Compound & Case & Method & Remark & Total energy of the corresponding bulk phase relative to the bulk m-phase (P21/c) [meV per cation] \\
\hline
slab model of the orthorhombic Pca21 ZrO$_{2}$ (011) surface (free-standing, 8 cation layers) & polar axis along c, 1×2 cell, OH⁻ added to the positive face and H⁺ to the negative face, 3 of each per 76 Å² cell & r²SCAN+rVV10 & not checked against measurements & 34.8 \\
free-standing HfO$_{2}$ slab (parent phase: tetragonal P42/nmc, orientation: (112), cation layers: 8) & indices w.r.t. 3.6×3.6×5.2 Å cell, O swapped for 2 Cl on both sides, 1× per side per 36 Å² & one-shot HSE06 on r²SCAN+rVV10 orbitals and geometries & not checked against measurements & 155.5 \\
slab model of the orthorhombic Pca21 Hf$_{0.5}$Zr$_{0.5}$O$_{2}$ (111) surface (free-standing, 5 cation layers) & polar c axis, alternating Hf and Zr planes, 1×2 supercell, 1 OH⁻ adsorbed on the positive surface and 1 H⁺ on the negative surface per 91 Å² cell & LDA on r²SCAN+rVV10 geometries & not checked against measurements & 43.3 \\